Simulation summary

polar Pca2₁ ZrO$_{2}$ containing Ca on 3.12% of cation sites together with compensating O-site vacancies on 1.56% of O sites, (111) thin film under +2% epitaxial strain, equal biaxial, one Zr$_{31}$CaO$_{63}$ SQS supercell, single-domain, Cartesian 1 along the longest lattice vector of the polar cell, 3 along +P with fluorite as the zero of polarization | DFT (LDA) (remark: not checked against measurements) | stiffness matrix element C11 311 GPa | stiffness matrix element C22 374 GPa | stiffness matrix element C33 374 GPa | stiffness matrix element C23 126 GPa | stiffness matrix element C13 106 GPa | stiffness matrix element C12 136 GPa
S-doped wurtzite ZnO (4.17% anion substitution), relaxed lattice, Zn$_{48}$O$_{46}$S$_{2}$ simulation cell, single ferroelectric domain | r²SCAN+rVV10 (remark: not checked against measurements) | stiffness matrix element C11 205 GPa | stiffness matrix element C12 128 GPa | stiffness matrix element C13 114 GPa | stiffness matrix element C33 220 GPa | stiffness matrix element C44 36 GPa
polar Pca2₁ HfO$_{2}$ containing Sc on 6.25% of cation sites together with compensating O-site vacancies on 1.56% of O sites, (111) thin film under +2% epitaxial strain, equal biaxial, one Hf$_{30}$Sc$_{2}$O$_{63}$ SQS supercell, single-domain, Cartesian 1 along the longest lattice vector of the polar cell, 3 along +P with fluorite as the zero of polarization | DFT (LDA) (remark: not checked against measurements) | stiffness matrix element C11 357 GPa | stiffness matrix element C22 391 GPa | stiffness matrix element C33 394 GPa | stiffness matrix element C23 126 GPa | stiffness matrix element C13 106 GPa | stiffness matrix element C12 135 GPa
wurtzite-type ZnO, (0001) thin film under +1% epitaxial strain, equal biaxial, single domain | DFT-PBEsol (remark: not checked against measurements) | stiffness matrix element C11 200 GPa | stiffness matrix element C12 119 GPa | stiffness matrix element C13 105 GPa | stiffness matrix element C33 198 GPa | stiffness matrix element C44 38 GPa
Ca and Ti co-doped wurtzite AlN (8.33% and 8.33% of cation sites, respectively), (0001)-oriented film at -2% biaxial strain, single Al$_{40}$Ca$_{4}$Ti$_{4}$N$_{48}$ special quasirandom structure, monodomain | DFT-PBEsol (remark: not checked against measurements) | stiffness matrix element C11 339 GPa | stiffness matrix element C12 157 GPa | stiffness matrix element C13 120 GPa | stiffness matrix element C33 321 GPa | stiffness matrix element C44 84 GPa
polar Pca2₁ Hf$_{0.5}$Zr$_{0.5}$O$_{2}$ containing Sc on 6.25% of cation sites together with compensating O-site vacancies on 1.56% of O sites, zero external stress, one Hf$_{15}$Zr$_{15}$Sc$_{2}$O$_{63}$ SQS supercell, one domain, index 1 for the long axis and 3 for the polar axis, pointing along P relative to fluorite | DFT-HSE06 (remark: not checked against measurements) | stiffness matrix element C11 356 GPa | stiffness matrix element C22 402 GPa | stiffness matrix element C33 403 GPa | stiffness matrix element C23 131 GPa | stiffness matrix element C13 104 GPa | stiffness matrix element C12 137 GPa
polar o-Hf$_{0.5}$Zr$_{0.5}$O$_{2}$ co-doped on the cation sublattice with In (6.25%) and Ta (6.25%), zero external stress, one Hf$_{14}$Zr$_{14}$In$_{2}$Ta$_{2}$O$_{64}$ SQS supercell, one domain, index 1 for the long axis and 3 for the polar axis, pointing along P relative to fluorite | DFT-r2SCAN (remark: not checked against measurements) | stiffness matrix element C11 342 GPa | stiffness matrix element C22 394 GPa | stiffness matrix element C33 385 GPa | stiffness matrix element C23 129 GPa | stiffness matrix element C13 97 GPa | stiffness matrix element C12 133 GPa
Al$_{0.67}$Sc$_{0.33}$N (wurtzite), La content 8.33% of cation sites, (0001)-oriented film at +1% biaxial strain, single Al$_{28}$Sc$_{16}$La$_{4}$N$_{48}$ special quasirandom structure, monodomain | DFT (LDA) (remark: not checked against measurements) | stiffness matrix element C11 247 GPa | stiffness matrix element C12 140 GPa | stiffness matrix element C13 129 GPa | stiffness matrix element C33 185 GPa | stiffness matrix element C44 85 GPa
Ca and Zr co-doped wurtzite AlN (8.33% and 8.33% of cation sites, respectively), (0001)-oriented film at +3% biaxial strain, single Al$_{40}$Ca$_{4}$Zr$_{4}$N$_{48}$ special quasirandom structure, monodomain | DFT-r2SCAN (remark: not checked against measurements) | stiffness matrix element C11 288 GPa | stiffness matrix element C12 105 GPa | stiffness matrix element C13 108 GPa | stiffness matrix element C33 222 GPa | stiffness matrix element C44 113 GPa
wurtzite-structure AlN with 18.8% cation-site occupancy by silicon and 6.25% charge-compensating metal-site vacancies, no applied stress, one SQS realization with cell contents Al$_{36}$Si$_{9}$N$_{48}$, uniformly poled (one domain) | r²SCAN+rVV10 (remark: not checked against measurements) | stiffness matrix element C11 381 GPa | stiffness matrix element C12 129 GPa | stiffness matrix element C13 99 GPa | stiffness matrix element C33 352 GPa | stiffness matrix element C44 115 GPa
polar Pca2₁ ZrO$_{2}$ containing Sc on 6.25% of cation sites together with compensating O-site vacancies on 1.56% of O sites, (001) thin film under -3% epitaxial strain, equal biaxial, one Zr$_{30}$Sc$_{2}$O$_{63}$ SQS supercell, single-domain, Cartesian 1 along the longest lattice vector of the polar cell, 3 along +P with fluorite as the zero of polarization | DFT-r2SCAN (remark: not checked against measurements) | stiffness matrix element C11 440 GPa | stiffness matrix element C22 387 GPa | stiffness matrix element C33 423 GPa | stiffness matrix element C23 161 GPa | stiffness matrix element C13 139 GPa | stiffness matrix element C12 212 GPa
polar orthorhombic (Pca21) ZrO2 with La on 12.5% of the cation sites and compensating vacancies on 3.12% of the O sites, (001) film at 0% biaxial strain, one quasi-random Zr28La4O62 cell, single domain, axis 1 the long one and 3 along the polarization as counted from fluorite | r²SCAN+rVV10 (remark: not checked against measurements; the polar phase is strongly distorted) | stiffness matrix element C11 299 GPa | stiffness matrix element C22 373 GPa | stiffness matrix element C33 363 GPa | stiffness matrix element C23 136 GPa | stiffness matrix element C13 100 GPa | stiffness matrix element C12 122 GPa
orthorhombic Pca2_1 HfO$_{2}$ with Gd and Si on 6.25% and 3.12% of the cation sites and compensating V_O on 1.56% of the O sites, zero external stress, one Hf$_{29}$Gd$_{2}$SiO$_{63}$ SQS supercell, one domain, index 1 for the long axis and 3 for the polar axis, pointing along P relative to fluorite | DFT-HSE06 (remark: not checked against measurements) | stiffness matrix element C11 328 GPa | stiffness matrix element C22 378 GPa | stiffness matrix element C33 390 GPa | stiffness matrix element C23 125 GPa | stiffness matrix element C13 105 GPa | stiffness matrix element C12 124 GPa
Mg and Ti co-doped wurtzite AlN (4.17% and 4.17% of cation sites, respectively), no applied stress, one SQS realization with cell contents Al$_{44}$Mg$_{2}$Ti$_{2}$N$_{48}$, uniformly poled (one domain) | r²SCAN+rVV10 (remark: not checked against measurements) | stiffness matrix element C11 388 GPa | stiffness matrix element C12 141 GPa | stiffness matrix element C13 112 GPa | stiffness matrix element C33 350 GPa | stiffness matrix element C44 117 GPa
polar Pca2₁ phase of ZrO$_{2}$ with 3.12 cat.% Ce, zero external stress, one Zr$_{31}$CeO$_{64}$ SQS supercell, one domain, index 1 for the long axis and 3 for the polar axis, pointing along P relative to fluorite | DFT-PBEsol (remark: not checked against measurements) | stiffness matrix element C11 360 GPa | stiffness matrix element C22 373 GPa | stiffness matrix element C33 360 GPa | stiffness matrix element C23 126 GPa | stiffness matrix element C13 113 GPa | stiffness matrix element C12 146 GPa
Li and Hf co-doped wurtzite AlN (2.08% and 4.17% of cation sites, respectively), no applied stress, one SQS realization with cell contents Al$_{45}$Hf$_{2}$LiN$_{48}$, uniformly poled (one domain) | DFT-PBEsol (remark: not checked against measurements) | stiffness matrix element C11 354 GPa | stiffness matrix element C12 135 GPa | stiffness matrix element C13 112 GPa | stiffness matrix element C33 311 GPa | stiffness matrix element C44 105 GPa
polar Pca2₁ phase of HfO$_{2}$ with 12.5 cat.% Ce, (111) thin film under 0% epitaxial strain, equal biaxial, one Hf$_{28}$Ce$_{4}$O$_{64}$ SQS supercell, single-domain, Cartesian 1 along the longest lattice vector of the polar cell, 3 along +P with fluorite as the zero of polarization | DFT (LDA) (remark: not checked against measurements) | stiffness matrix element C11 395 GPa | stiffness matrix element C22 402 GPa | stiffness matrix element C33 393 GPa | stiffness matrix element C23 147 GPa | stiffness matrix element C13 139 GPa | stiffness matrix element C12 165 GPa
wurtzite GaN with Zn on 12.5% of the cation sites and Sn on 12.5% of the cation sites, stress-free, one quasi-random Ga36Zn6Sn6N48 cell, single domain | DFT-HSE06 (remark: not checked against measurements) | stiffness matrix element C11 330 GPa | stiffness matrix element C12 127 GPa | stiffness matrix element C13 95 GPa | stiffness matrix element C33 348 GPa | stiffness matrix element C44 88 GPa
Zn and Ti co-doped wurtzite GaN (8.33% and 8.33% of cation sites, respectively), (0001)-oriented film at -2% biaxial strain, single Ga$_{40}$Zn$_{4}$Ti$_{4}$N$_{48}$ special quasirandom structure, monodomain | DFT (LDA) (remark: not checked against measurements) | stiffness matrix element C11 368 GPa | stiffness matrix element C12 170 GPa | stiffness matrix element C13 121 GPa | stiffness matrix element C33 407 GPa | stiffness matrix element C44 81 GPa
wurtzite-structure AlN with 6.25% cation-site occupancy by germanium and 2.08% charge-compensating metal-site vacancies, no applied stress, one SQS realization with cell contents Al$_{44}$Ge$_{3}$N$_{48}$, uniformly poled (one domain) | DFT-r2SCAN (remark: not checked against measurements) | stiffness matrix element C11 387 GPa | stiffness matrix element C12 131 GPa | stiffness matrix element C13 102 GPa | stiffness matrix element C33 367 GPa | stiffness matrix element C44 118 GPa
polar Pca2₁ Hf$_{0.5}$Zr$_{0.5}$O$_{2}$ containing Gd on 12.5% of cation sites together with compensating O-site vacancies on 3.12% of O sites, (111) thin film under -2% epitaxial strain, equal biaxial, one Hf$_{14}$Zr$_{14}$Gd$_{4}$O$_{62}$ SQS supercell, single-domain, Cartesian 1 along the longest lattice vector of the polar cell, 3 along +P with fluorite as the zero of polarization | DFT (LDA) (remark: not checked against measurements) | stiffness matrix element C11 388 GPa | stiffness matrix element C22 399 GPa | stiffness matrix element C33 396 GPa | stiffness matrix element C23 151 GPa | stiffness matrix element C13 153 GPa | stiffness matrix element C12 176 GPa
polar Pca2₁ Hf$_{0.5}$Zr$_{0.5}$O$_{2}$ containing Ba on 6.25% of cation sites together with compensating O-site vacancies on 3.12% of O sites, zero external stress, one Hf$_{15}$Zr$_{15}$Ba$_{2}$O$_{62}$ SQS supercell, one domain, index 1 for the long axis and 3 for the polar axis, pointing along P relative to fluorite | DFT-HSE06 (remark: not checked against measurements) | stiffness matrix element C11 321 GPa | stiffness matrix element C22 332 GPa | stiffness matrix element C33 348 GPa | stiffness matrix element C23 105 GPa | stiffness matrix element C13 90 GPa | stiffness matrix element C12 112 GPa
Pca2₁ Hf$_{0.25}$Zr$_{0.75}$O$_{2}$ with an uncompensated oxygen-vacancy concentration of 3.12% of the O sublattice, zero external stress, one Zr$_{24}$Hf$_{8}$O$_{62}$ SQS supercell, one domain, index 1 for the long axis and 3 for the polar axis, pointing along P relative to fluorite | DFT-HSE06 (remark: not checked against measurements) | stiffness matrix element C11 358 GPa | stiffness matrix element C22 392 GPa | stiffness matrix element C33 369 GPa | stiffness matrix element C23 124 GPa | stiffness matrix element C13 102 GPa | stiffness matrix element C12 139 GPa
polar orthorhombic (Pca21) Hf0.5Zr0.5O2 with Al on 6.25% of the cation sites, Y on 6.25% of the cation sites and compensating vacancies on 3.12% of the O sites, stress-free, one quasi-random Hf14Zr14Al2Y2O62 cell, single domain, axis 1 the long one and 3 along the polarization as counted from fluorite | DFT (LDA) (remark: not checked against measurements) | stiffness matrix element C11 334 GPa | stiffness matrix element C22 387 GPa | stiffness matrix element C33 362 GPa | stiffness matrix element C23 135 GPa | stiffness matrix element C13 124 GPa | stiffness matrix element C12 161 GPa